{"compound": "AlSb (aluminium antimonide)", "space_group": "F-43m", "system": "Ba_Al defect", "method": "HSE06", "nearest-neighbor Ba-Sb distance (charge state +1) [Å]": 3.20, "off-centre displacement of the Ba atom at charge +1 [Å]": 1.39, "nearest-neighbor Ba-Sb distance (charge state 0) [Å]": 3.18, "off-centre displacement of the Ba atom at charge 0 [Å]": 1.30, "nearest-neighbor Ba-Sb distance (charge state -1) [Å]": 3.13, "off-centre displacement of the Ba atom at charge -1 [Å]": 1.23}